According to r2SCAN + transition-state theory with a kT/h prefactor, an N dangling bond (backed by three Ga) near the interface of Al2O3 on GaN(0001) (1.1 Å into the GaN from interface 2, the N face, (000-1), of GaN against Al2O3, total charge +1, reaction: among the atoms of N-H + H on an anion, a step that breaks N-H, Al-O, Al-O, Al-O and O-H and forms N-H, Al-O, O-Al, Al-O and O-H) (remark: one path at one site in one model; a more direct path may be much lower; not checked against measurements) has a base-10 logarithm of the zero-point-corrected forward rate in s⁻¹ at 125 °C of 3.9, a base-10 logarithm of the zero-point-corrected forward rate in s⁻¹ at 400 °C of 7.8, a zero-point-corrected log10 of the reverse reaction rate in s⁻¹ at 125 °C of 0.5 and a zero-point-corrected log10 of the reverse reaction rate in s⁻¹ at 400 °C of 5.8.
According to B2GP-PLYP-D3(BJ)//ωB97X-D3(BJ), the gas-phase dissociative ionization e⁻ + AuMe2(PMe3) → AuMe2⁺ + PMe3 + 2 e⁻ (remark: not checked against measurements) has a minimum energy thermochemically required for the reaction at 0 K of 8.54 eV.
According to PBE0-D3(BJ), gaseous SbMe2(SMe) has an interatomic distance between the central antimony atom and the carbon atom of the ligand of 2.150 Å, an interatomic distance between the central antimony atom and the sulfur atom of the ligand of 2.423 Å, an intrinsic atomic orbital (IAO) charge of the central Sb atom of 0.72 e and a QTAIM atomic charge q(Sb) at the central atom of 1.10 e.
According to HSE06 on r2SCAN+rVV10 geometries, a free-standing (010) slab of polar orthorhombic (Pca21) ZrO2 with 6 cation layers (c as the polar axis, uptake of 1 HF per surface in a 27 Å² cell) (remark: not checked against measurements; sensitive to the arrangement of H) has an absolute electrostatic potential energy difference between the vacuum regions on either side of the slab of 0.00 eV and an ionisation energy change ΔIE from the bare film (bulk band-edge reference, two-face average) of 0.61 eV.
According to r2SCAN+rVV10, the reaction O-H* + Ru(chd)(CO)3 → O-Ru(CO)3(chd·H)* (Ru(chd)(CO)3 = tricarbonyl(1,3-cyclohexadiene)ruthenium) at a full inhibitor layer of (dimethylamino)trimethylsilane (bound by SiMe3(NMe2) + H* → SiC3H9* + C2H7N; 2.8 per nm²), less one molecule per cell, on amorphous SiO2 surface with an OH density of 4.1 nm⁻² (1.45 nm² surface unit cell) (remark: one patch of a glass that a learned potential made; the slab has a lower form) has a H–C distance of the forming or breaking bond in the activated complex of 1.25 Å, a Ru–O distance of the forming or breaking bond in the activated complex of 2.81 Å, an O–H distance of the forming or breaking bond in the activated complex of 1.45 Å and a Ru–C distance of the forming or breaking bond in the activated complex of 2.46 Å.
According to r2SCAN+rVV10, a gain peak (mostly the O-H stretch of OH bonded to two Hf) in the infrared difference spectrum (after less before, reacting groups only, field normal to the surface, 20 cm-1 line width) of the step O-H* + HfCl4 → O-HfCl3* + HCl on hydroxylated m-HfO2(-111) with 2.3 terminal and 2.3 bridging OH groups per nm² (1.3 nm² supercell) (remark: not checked against measurements; the product may have lower forms) has an IR intensity gain per cell, expressed as a single line of equal peak height of 1.7 km/mol.
According to r2SCAN-D4//ωB97X-D3(BJ), the gas-phase dissociation GaCl3(py) → GaCl2(py) + Cl (py: pyridine) (remark: not checked against measurements) has a 0 K bond dissociation energy of 4.42 eV.
According to rev-vdW-DF2, freestanding 1T-ZrS2 monolayer with one S vacancy (remark: a shallow level, mostly set by the cell's size; depends on the cell's size; such values missed their lab check) has a (2+/+) charge transition level above the VBM of 0.63 eV, a (2+/+) charge transition level below the CBM of 0.51 eV, an absolute (+2/+1) transition level (vacuum level = 0) of -5.96 eV, a (+/0) charge transition level above the VBM of 0.94 eV, a (+/0) charge transition level below the CBM of 0.20 eV and an absolute (+1/0) transition level (vacuum level = 0) of -5.65 eV.
At the r2SCAN+rVV10 level, single Ir atom on free-standing monolayer 1H-WS2 with a single W vacancy (where the adatom comes to rest) shows a Q_B(Ir) of 0.30 e, a Hirshfeld magnetic moment of Ir of 0.11 μ_B, a net magnetic moment (spin) of 1 μ_B, a shortest Ir–S distance d_min of 2.29 Å and a shortest Ir–W distance d_min of 2.82 Å.
According to r2SCAN+rVV10//rev-vdW-DF2, H atom transfer from adsorbed CHC to the Si-terminated Mo3Si(110) surface, leaving C2* (remark: the same calculation in rev-vdW-DF2 missed its lab check) has a forward activation barrier from the adsorbed reactant of 0.99 eV.
According to RPBE//rev-vdW-DF2, the CH3 overlayer on ScSi(010) (mixed Sc/Si termination, c < a < b) (1.16 nm² surface supercell) (remark: not checked against measurements; the surface itself rearranges) has a mean adsorption energy per adsorbate at 10.3 per nm² (negative values mean binding) of -1.06 eV and a mean adsorption energy per adsorbate at 11.2 per nm² (negative values mean binding) of -0.88 eV.
According to ωB97X-D3(BJ), the reactant complex of the gas-phase ligand exchange WF6 + AlI3 → WF5I + AlFI2 (singlet) has a distance between the Al and F atoms that become bonded in the reaction of 2.00 Å and a Mayer bond order of the new Al–F bond made by the reaction of 0.33.
At the one-shot HSE06 on r2SCAN+rVV10 orbitals and geometries level, a freestanding (001)-oriented rutile TiO2 (P42/mnm) film 10 cation layers thick (zero adsorbate coverage) (remark: not checked against measurements; one-shot gaps come out too wide in this compound; the k-mesh can miss a band edge) shows a bulk-referenced electron affinity (average of the two surfaces) of 2.83 eV.
According to DFT-r2SCAN, an O atom (bonded to 3 In and 1 Zn; 3.83 Å from the defect) at an O vacancy (charge 0; the missing O was bonded to 4 In; nearest metals In at 1.5 Å, In at 2.1 Å, In at 2.2 Å, In at 2.6 Å and Zn at 3.7 Å) in amorphous mixed oxide of indium, gallium and zinc in the atomic proportions 5:1:6 (remark: not checked against measurements; a learned potential made the glass; with the core hole its sign may differ) has an initial-state O 1s core-level shift (CLS) from the mean O binding energy in the defect-free film of 0.56 eV and an initial-state O 1s core-level binding energy shift relative to the same atom in the defect-free structure of -0.05 eV.
According to DFT-HSE06, a calcium atom occupying an indium lattice site in cubic indium(III) oxide (charge +1, spin 1, on the In site with 6 O at a mean 2.18 Å, about Ci symmetry, nucleus: In with 5 O at 2.08 to 2.21 Å, 2.55 Å from the atom with the most spin, mean of 2 alike) (remark: a lower, rearranged state exists) has an indium-115 quadrupole coupling constant eQV_zz/h of 112 MHz, a quadrupolar asymmetry parameter η_Q of 0.47, a Voronoi spin population of the atom of -0.007 electrons, a local s-channel spin population (PAW-sphere projection) of -0.009 electrons, an atomic p spin population ρ_p (PAW sphere) of -0.008 electrons and a N_d↑ − N_d↓ in the atom's PAW sphere of 0.007 electrons.
At the transition-state theory on r2SCAN+rVV10 level, the reaction O-H* + Ru(tmm)(CO)3 → O-Ru(CO)3(tmm·H)* (Ru(tmm)(CO)3 = tricarbonyl(trimethylenemethane)ruthenium) at a full inhibitor layer of (dimethylamino)trimethylsilane (bound by SiMe3(NMe2) + H* → SiC3H9* + C2H7N; 3.9 per nm²), less one molecule per cell, on amorphous Ta2O5 surface with an OH density of 4.7 nm⁻² (10 Pa gas pressure, 1.27 nm² cell) (remark: not checked against measurements; one patch of a glass that a learned potential made; the slab has a lower form; with estimated vibrations) shows a log10 of the attempt frequency for reaction from the adsorbed state in s⁻¹ at 250 °C of 12.9 and a log k (base 10, k in s⁻¹) for the surface reaction from the adsorbed state at 250 °C of -3.6.